Simulation summary

gaseous RhF3, name: rhodium trifluoride by ωB97X-D3(BJ) → shortest Rh–F bond length (central atom to ligand) 1.814 Å, maximum Rh–F distance (central atom to ligand) 1.844 Å, minimum F-Rh-F angle 99 deg, maximum F-Rh-F angle 162 deg
gaseous RhF6⁻, triplet, anion of: rhodium hexafluoride by ωB97X-D3(BJ) → shortest Rh–F bond length (central atom to ligand) 1.831 Å, maximum Rh–F distance (central atom to ligand) 1.871 Å, minimum F-Rh-F angle 90 deg, maximum F-Rh-F angle 180 deg